hexagonal VGe2 in P6_222, hexagonal by r2SCAN → linear thermal expansion coefficient α_a at 300 K 13.2 10⁻⁶/K, thermal expansion coefficient along the b axis at 300 K 13.2 10⁻⁶/K, α_c(300 K) 10.1 10⁻⁶/K